## Ca2H3Br (P-3m1), +0.8% uniaxial strain parallel to [0001]
HSE06 results
calculated minimum direct energy gap: 2.878 eV
strain energy per atom: 0.189 meV atom⁻¹
uniaxial stress (tension positive): 0.630 GPa